First-principles data

When cubic CuNaKRbF6 (space group No. 216) is calculated with HSEsol, the calculated band gap is 3.80 eV.
We ran PBEsol on trigonal PbBeNa2P2 (space group No. 156) (-3% biaxial strain in the (0001) plane) and found that its calculated band gap is 0.00 eV.
When cubic GaNi2Mg (space group No. 225) is calculated with HSE06, the calculated band gap is 0.00 eV.
We ran r2SCAN on orthorhombic GaV2 (space group No. 63) and found that its calculated band gap is 0.00 eV.
We ran PBE0-1/3 on monoclinic Cd6S2Se3Te (space group No. 8) (-1.6% biaxial strain in the (001) plane) and found that its calculated band gap is 2.41 eV.
When orthorhombic SiS (space group No. 36) (+2.25% uniaxial strain along [100]) is calculated with r²SCAN+D3(BJ) (remark: doubtful: the cells may differ in a second way, such as a distortion that only some of them made, so their differences needn't come from the stated change), the calculated band gap is 0.22 eV.
When hexagonal GaInFe6B (space group No. 174) (no spin) is calculated with HISS, the calculated band gap is 0.00 eV.
We ran HSE06 on tetragonal SnGe2SiTe8 (space group No. 81) and found that its calculated band gap is 0.71 eV.
We ran HISS on tetragonal Co4WTa5 (space group No. 123) (on the lattice of Ta5WMo4) and found that its calculated band gap is 0.00 eV.
We ran DD-RSH-CAM on triclinic C34H26 (space group No. 2) (at 1.5 GPa) and found that its calculated band gap is 2.89 eV.
We ran GLLB-SC on orthorhombic MoTa2O8 (space group No. 35) and found that its calculated band gap is 2.86 eV.
When orthorhombic Al2AuIn3Sb6 (space group No. 25) (on the lattice of In3GaAl2Sb6) is calculated with BLYP, the calculated band gap is 0.00 eV.